Si3Ge:Mn (P-4m2, [Mn] = 7.5×10²⁰ cm⁻³, 2.08% of Si sites), ordered alloy, periodic array of neutral dopants, site beside 2 Si and 2 Ge, at the undoped r2SCAN lattice, a competing form, moved to the site beside 4 Si, site symmetry -42m | DFT (r2SCAN) (remark: not checked against measurements) | total-energy difference relative to the preferred form with mm2 site symmetry: 0.18 eV | ⟨d_NN⟩ around Mn: 2.410 angstrom | Mn off-center displacement: 0.00 angstrom | total magnetic moment per dopant: 3 μB
α-quartz SiO2 (P3221), B on Si's site next to Mg on Si's site, in its lowest form at each charge | DD-r2SCAN (remark: the supercell may bias an open shell's anisotropy; not checked against measurements) | rate of change of formation energy with (001) in-plane biaxial tensile strain at charge 0: -3 meV/% | strain derivative of the defect formation energy for uniaxial stress along [100] (tensile strain positive), charge state 0, minimum over defect orientations: -49 meV/% | rate of change of the formation energy with uniaxial-stress tensile strain along [100], q = 0, highest value over orientations: 55 meV/%
bare (110)-oriented surface of rutile-structured TiO2, N atom (in C6H18HfN3; bonded to 2 C and Hf, and to Ti of the surface; one of 2 alike) of reacted Hf(NMe2)4 (split into C6H18HfN3 (on O and Ti) and C2H6N (on Ti)), at a coverage of 0.87/nm² | r2SCAN ΔSCF on r2SCAN+rVV10 geometries (remark: its lab check passed, but had no case like this; other products may be lower) | BE(N 1s) relative to E_vac of the surface prior to adsorption (single-line experimental calibration): 403.91 eV
an extra Ir atom in amorphous Zr2Al2O7, charge -1, Fermi level at mid-gap, mean over cells' lowest sites | DD-PBE0 on r2SCAN geometries (remark: not checked against measurements; a learned potential made the glass) | solution energy with a gas-phase Ir atom as reference: -1.77 eV
amorphous gallium zinc oxide with an atomic Ga:Zn ratio of 1:2, Zn atom (bonded to 4 O; 3.81 Å from the defect) at an O vacancy holding one H (charge +1; as H on metal; the missing O was bonded to 4 Zn; nearest metals Zn at 1.7 Å, Zn at 2.0 Å, Zn at 2.2 Å, Zn at 2.7 Å and Zn at 3.2 Å) | LAK on r2SCAN geometries (remark: such values missed their lab check; a learned potential made the glass) | nuclear quadrupole coupling constant C_Q of ⁶⁷Zn: 29.5 MHz
hydroxylated monoclinic HfO2(-111), with 2.3 terminal OH and 2.3 bridging OH per nm², O atom (in C6H15O3Ti; bonded to H and Ti, and to Hf of the surface) of the adsorbed product of the step O-Ti(OiPr)3* + H2O → O-Ti(OH)(OiPr)2* + iPrOH (earlier: Ti(OiPr)4 binds at O-H and loses OiPr as iPrOH), coverage 0.76 per nm² | PBEsol ΔSCF on r2SCAN+rVV10 geometries (remark: its lab check passed, but had no case like this; the product may have lower forms) | BE(O 1s) relative to E_vac of the surface prior to adsorption (single-line experimental calibration): 537.21 eV | O 1s chemical shift referenced to the substrate's own O 1s line: 1.86 eV
MFM capacitor at V = 0 (film: Pca21 Hf0.5Zr0.5O2 (001), both electrodes: Mo (110)), 8 cation planes thick, ordered alloy, bcc Mo strained to fit the film, abrupt single-domain model, polarization counted from cubic fluorite, with Mg in place of all the outermost cations and 1 O removed for each outermost cation at its top interface, polarized toward the top interface, planes counted from the interface that the polarization points away from | r2SCAN+rVV10 (remark: not checked against measurements; the film became distorted at an interface) | out-of-plane polar off-centering of cations relative to anions in cation plane 2: 0.30 angstrom | out-of-plane polar off-centering of cations relative to anions in cation plane 3: 0.31 angstrom | out-of-plane polar off-centering of cations relative to anions in cation plane 4: 0.31 angstrom | out-of-plane polar off-centering of cations relative to anions in cation plane 5: 0.32 angstrom | out-of-plane polar off-centering of cations relative to anions in cation plane 6: 0.31 angstrom | out-of-plane polar off-centering of cations relative to anions in cation plane 7: 0.30 angstrom
amorphous indium tin oxide (In:Sn = 9:1 in atomic ratio) with interstitial hydrogen, 153-atom model no. 3 | DD-PBE0 + transition-state theory with r2SCAN prefactors (remark: a learned potential made the glass; the activation energy is too high, to judge by measurements on In-Ga-Zn oxides) | log10 of the defect diffusivity in cm²/s, charge +1, 100 °C: -17.5 | log10 of the defect diffusivity in cm²/s, charge +1, 200 °C: -13.9 | log10 of the defect diffusivity in cm²/s, charge +1, 300 °C: -11.6 | log10 of the defect diffusivity in cm²/s, charge +1, 400 °C: -10.0
aqueous cleavage of the In-O bond of In(OH)2(H2O)-OZn(OH)(H2O)2 (a cluster model of an oxide of In, Ga, Zn or Sn, such as IGZO or ITO) by HF with H3O⁺, via initial addition of the incoming ligand to the metal, 1 M etchant as a preformed complex, 3 added explicit waters | ωB97M-V/SMD//B3LYP-D4 (remark: this method missed its lab check; the change with temperature is unreliable; the metal has fewer neighbors than in many solids, so may react far more easily than its film; the metal may hold too few waters; ωB97M-V's barriers on metals are below measured ones; forms with a further bridge, which can be much lower, were left out) | log₁₀(k_TST/s⁻¹) per bond (80 °C, [preassociated etchant] = 1 M): 5.5
Si2N2O (Cmc2_1), Fe_{Si}, total magnetic moment 3 μB for q = +1 and 4 μB for q = 0 | DD-r2SCAN (remark: the spin is unsure; from an extrapolated curve; such barriers missed their lab check, and real ones can be far lower) | classical barrier for hole capture at charge state 0 (configuration-coordinate diagram): 0.01 eV
WF6 adsorbed on a free monolayer of MoSe2, coverage 0.66 per nm², intact | rev-vdW-DF2//r2SCAN+rVV10 (remark: not checked against measurements) | E_slab+ads − E_slab − E_ads,free: -0.23 eV
amorphous InGaZnO4 surface with 6.9 OH groups per nm², band of the bend of OH bonded to Ga and In (the higher in wavenumber of 2 such; one mode per cell) at the reacting site before the step O-H* + O-HfCl3* → (O)2HfCl2* + HCl (earlier: HfCl4 binds at O-H and loses Cl as HCl), simulation cell of 1.2 nm² | rev-vdW-DF2 (remark: such values missed their lab check in r2SCAN+rVV10; one small patch, and a learned potential made the glass) | harmonic normal-mode frequency: 831 cm^-1
ferroelectric TaLiO3, Fe_{Ta} | r2SCAN with HSE06 band edges (remark: less sure for a partly filled d or f shell; the host's gap is unsure; this method missed its lab check) | trap level E_t − E_v (4+/2+): 0.99 eV | trap depth E_c − E_t (4+/2+): 4.45 eV | trap level E_t − E_v (0/2−): 2.10 eV | trap depth E_c − E_t (0/2−): 3.33 eV | trap level E_t − E_v (2−/3−): 4.43 eV | trap depth E_c − E_t (2−/3−): 1.00 eV
fluorine-passivated Si0.5Ge0.5(100)-2×1 surface with a single F bonded to every dimer atom, etch step (*Si)SiF3 + *Ge-F → *Si-*Ge + SiF4(g), where the two that stay were already bonded before the step (SiF4 leaving, with a neighbour's F; once the site has reacted with 2 F2), Si site with initial bond lengths Si–F 1.56, 1.58, 1.60 Å and Si–Si 2.33 Å, 2.33 Å bond cleaved, 1.22 nm² cell | HSE06-D3(BJ)//r2SCAN+rVV10 (remark: not checked against measurements; may include the relief of strain in an etched pit; one random arrangement of the alloy) | reaction energy to the adsorbed final state, before desorption: 0.00 eV
2H-MoTe2 (P63/mmc) with Br on 2.08% of the Te sites (5.4×10²⁰ cm⁻³), bulk layered crystal, periodic array of neutral dopants, at the undoped r2SCAN+rVV10 lattice, site symmetry m, no spin-orbit coupling | TASK on r2SCAN+rVV10 geometries (remark: not checked against measurements; another form is close in energy, and other methods may prefer it; one dopant per cell can't show mixed charge states) | host-band free-carrier count per dopant: 0.00
β-Ga2O3 (C2/m), Rh on Ga's site, on the Ga site with 6 O neighbours at a mean 2.00 Å, net spin 1 μB at charge +1 and 0 μB at charge 0 | DD-r2SCAN (remark: such barriers missed their lab check, and real ones can be far lower) | height of the crossing point above the initial-state minimum in the configuration coordinate diagram, electron capture at q = +1: 2.10 eV | non-radiative electron-capture barrier by Marcus theory, starting from charge state +1: 2.21 eV
Os (P63/mmc), Na on Os's site | RPBE on r2SCAN geometries (remark: not checked against measurements) | Na defect formation energy (reference: elemental bulk Na): 3.73 eV
the reaction HCOOH* → HCO* + OH* on Ru(10-15) precovered with 1.8 (Cp) per nm², 1.69 nm² cell | r2SCAN+rVV10//rev-vdW-DF2 (remark: the same calculation in rev-vdW-DF2 missed its lab check on clean surfaces' barriers; the clean surface's cell may differ in width) | transition-state energy relative to that on the clean surface, both referenced to the gas phase: 0.13 eV
perovskite BaZrO3 with 1 Cd for Ba in 8 formula units, stress-free, space group Pm | DFT-PBEsol (remark: not checked against measurements) | lowest zone-center optical phonon frequency of the 40-atom cell without LO-TO splitting: 65 cm^-1 | maximum zone-center optical frequency ω_max for the 40-atom cell excluding LO-TO splitting: 780 cm^-1
α-Al2O3 with a hydroxylated (1-102) facet carrying terminal OH at 4.1 nm⁻² and bridged OH at 4.1 nm⁻², S atom (in SH; bonded to H, and to Al of the surface; accepting an H bond from O) of reacted H2S (split into SH (on Al) and H (on O)), at a coverage of 0.82/nm² | PBEsol ΔSCF on r2SCAN+rVV10 geometries (remark: not checked against measurements; other products may be lower) | XPS chemical shift of S 2p3/2 vs. S bonded to 2 H in H2S(g): -3.49 eV
amorphous In-Ga-Zn oxide (In:Ga:Zn = 2:1:3), Zn atom (bonded to 4 O; 2.83 Å from the defect) at an O vacancy (charge +2; the missing O was bonded to 3 In and 1 Zn; nearest metals In at 2.2 Å, Zn at 2.4 Å, In at 2.4 Å, In at 2.5 Å and Zn at 2.8 Å) | LAK on r2SCAN geometries (remark: such values missed their lab check; a learned potential made the glass) | nuclear quadrupole coupling constant C_Q of ⁶⁷Zn: 22.2 MHz
amorphous indium zinc oxide with an atomic In:Zn ratio of 5:1, O atom (bonded to 3 In and 1 Zn; to 1 In and 3 Zn without the defect; 1.55 Å from the defect) at interstitial H (charge -1; as a hydroxyl; nearest metals Zn at 2.4 Å, Zn at 2.4 Å, Zn at 2.5 Å, In at 2.5 Å and In at 3.1 Å) | DFT (r2SCAN) (remark: such values missed their lab check; a learned potential made the glass; metals trap two of the electrons, and in HSE06 such forms are almost never as stable as charge +1; includes a lasting rearrangement of the glass) | ¹⁷O C_Q: 1.75 MHz | electric field gradient asymmetry parameter: 0.14
Si(110), with one H on each top Si atom, etch step I2(g) → I (on a further Si) + I (on a further Si), with the surface's Si-Si parted, and Si-H formed (the first reaction of I2 near the Si-Si back bond of (*Si)(*SiH)2SiI), 1.25 nm² cell | r2SCAN+rVV10 (remark: this method missed its lab check on barriers; a lower path may exist; another bond may react more easily) | barrier height ΔE‡ above the adsorbed pre-reaction complex: 1.36 eV | energy of the transition state with respect to the infinitely separated reactants: 0.93 eV | E_a,rev: 0.15 eV
CH3CH2OH(ads) on CH2CHCH2-precovered Mo(110) with a CH2CHCH2 areal density of 2.7 × 10^14 cm⁻², A = 1.12 nm² | r2SCAN+rVV10//rev-vdW-DF2 (remark: the same calculation in rev-vdW-DF2 missed its lab check on clean surfaces) | chemisorption or physisorption energy (negative if bound): -0.79 eV | weakening of adsorption relative to the clean surface (positive if weaker): 0.29 eV
Rh (Fm-3m), shear plane (110), shear direction [1-10], remaining stresses zero | DFT (r2SCAN) (remark: run without spin, though a magnetic state lies lower at the highest stress) | separation of the neighboring rhodium atoms pulled apart most when sheared to 0% strain: 2.687 angstrom | separation of the neighboring rhodium atoms pulled apart most when sheared to 1.4% strain: 2.697 angstrom | separation of the neighboring rhodium atoms pulled apart most when sheared to 3.5% strain: 2.712 angstrom | separation of the neighboring rhodium atoms pulled apart most when sheared to 7% strain: 2.739 angstrom | separation of the neighboring rhodium atoms pulled apart most when sheared to 10.5% strain: 2.768 angstrom | separation of the neighboring rhodium atoms pulled apart most when sheared to 14% strain: 2.799 angstrom
bulk InAs (F-43m) in which 3.12% of the indium sites are occupied by hafnium (impurity density 5.6×10²⁰ cm⁻³), neutral dopant repeated periodically, cell clamped at the dopant-free r2SCAN+rVV10 lattice, SO coupling ignored | DFT (r2SCAN) (remark: not checked against measurements; dopant states pin the Fermi level, so the carrier count is an estimate) | rms electron–defect scattering matrix element of the dopant multiplied by supercell volume Ω, for q = 0.90 Å⁻¹ at 1.27 eV from the conduction band edge: 130 eV Å³
a single B adatom on monolayer h-BN | rev-vdW-DF2 (remark: the same calculation in r2SCAN+rVV10 missed its lab check on barriers) | ΔE_hop, easy direction: 0.241 eV
TaSi2 (P6_222), diffusion of interstitial Cl, at the highest saddle for in-plane diffusion in (001), Cl coordinated by 2 Si and 3 Ta, host Si displaced off lattice sites | DFT (r2SCAN) | Bader charge on Cl: -1.03 e | volume of the Cl atom's Bader basin: 15.3 Å³
(111) crystal plane of beta-phase PbF2, as a surface, reaction Pb* + 2 F* + 2 Zn(C2H5)2(g) → Pb vacancy + Pb(C2H5)2(g) + 2 ZnF(C2H5)(g) at a top Pb atom (originally bonded to 7 F), cell area 1.35 nm² | RPBE//r2SCAN+rVV10 (remark: r2SCAN+rVV10 missed its lab check on which materials etch; may include a rearrangement of the surface; the vacancy's form may be peculiar to r2SCAN+rVV10) | overall ΔE per removed atom: 3.67 eV
non-polar orthorhombic (Pbcn) HfO2 with Ba on 6.25% of the cation sites and Nb on 12.5% of the cation sites, stress-free, one quasi-random Hf26Nb4Ba2O64 cell | r2SCAN+rVV10 | effective coordination number of O: 2.7 | mean bond length at O sites: 2.070 angstrom
activated complex in the gas-phase protolytic reaction between Ti(CH3)Cl3 and H2O2 that yields Ti(CH3)(OOH)Cl2 and HCl, reaction path with spin multiplicity 1 | ωB97X-D3(BJ) | unsigned imaginary frequency ν_i: 554 cm^-1 | total Hirshfeld charge of the reactant 1 fragment: -0.09 e
TiN (Fm-3m), ordered C-for-N substitution (1 per 8 N sites), neutral Ti8N7C cell of symmetry Fm-3m, in tension along [100], other stresses relaxed | DFT (r2SCAN) | transverse strain ε_[010] under an applied tensile strain of 15%: -2.2 % | transverse strain ε_[010] under an applied tensile strain of 17.5%: -2.5 % | transverse strain ε_[010] under an applied tensile strain of 20%: -2.8 %